First-principles data

We ran RPBE ΔSCF on r2SCAN+rVV10 geometries on a surface Co atom (bonded to H and 9 Co, and to S of the adsorbate; 0.1 Å above the adsorbate-free surface's top heavy atom) beside reacted BuSH (split into C4H9S (on Co) and H (on Co)) on bare Co(0001) surface (coverage 1.19 per nm²) (remark: its lab check passed, but had no case like this; other products may be lower; about the mean of a spin-split line) and found that its Co 2p3/2 binding energy shift relative to the substrate peak is -0.12 eV.